HSE06@PBE gives MgBa2SO6(1 1 0) in Fm-3m (film 8.2 angstroms in thickness) an ionization energy of 6.2 eV. PBEsol predicts that SnIn6Au2(10-10) in P-3m1 (film 16.1 angstroms in thickness) has a surface energy of 0.7 J/m². r2SCAN gives Cr substituting for Mn in MnCo2 in Fd-3m (1 in 8) a density of states within about 0.4 eV of the Fermi level of 0.764 states/eV per atom, a spin polarisation near the Fermi level of -56.37 %, a net spin moment of the cell of 57.29 μB and a largest spin moment on one atom of 3.708 μB. BEEF-vdW gives Ta substituting for Hf in HfPd4Al3 in R-3m (1 in 4) a substitution energy of 1.4 eV. r2SCAN+D3(BJ) gives Mo4WTa5(1 1 0) in P4/mmm (film 4.5 angstroms in thickness) a density of states within about 0.2 eV of the Fermi level of 1.268 states/eV per atom. LDA predicts that CuBO2(1 1 0) in I-42d (film 6.1 angstroms in thickness) has an ionization energy of 5.4 eV. HSE06 gives SnCa6GeO2 in Pmma a volume of 22 Å³ per atom. r2SCAN+SOC predicts that gallium substituting for germanium in PtZrGe in P63mc (site fraction 1/12) has a density of states within about 0.4 eV of the Fermi level of 0.157 states/eV per atom. PBEsol+U gives manganese substituting for iron in FeKO2 in I-42d (site fraction 1/8) a net spin moment of the cell of 1 μB and a largest spin moment on one atom of 4.066 μB. HSE06 predicts that Sn4AgPt3Ba2 in P-4m2 has a density of states within about 0.4 eV of the Fermi level of 0.400 states/eV per atom. WC gives a neutral silicon-site vacancy in Ba2SiS4 in P21/m (28-atom supercell, elemental reference states) (remark: doubtful: it includes the strain energy of another functional's geometry) a formation energy of 4.5 eV. PBEsol predicts that the (110) surface of LaSO in Cmce (8.0 Å film) has a surface energy of 1.0 J/m². PBEsol gives Al3GaBAs5(11-20) in R3m (film 7.8 angstroms in thickness) an electron affinity of 4.3 eV. HSE12s predicts that a neutral H interstitial in ScAl2 in Cmmm (72-atom cell) has a density of states within about 0.4 eV of the Fermi level of 0.318 states/eV per atom. SevenNet-l3i5 (machine-learned potential) gives a neutral Sn vacancy (site 3 of 3) in InAuNiSn in P3m1 (36-atom cell, from the pure elements) a formation energy of 1.5 eV. LDA+U gives boron substituting for germanium in orthorhombic ZnGeN2 (site fraction 1/8) a theoretical widest gap near the Fermi level of 2.421 eV and a theoretical gap between filled and empty levels of 0.000 eV. In the lab, undoped ZnGeN2 (Pna21) shows a band gap of 3.3 eV (approximate value).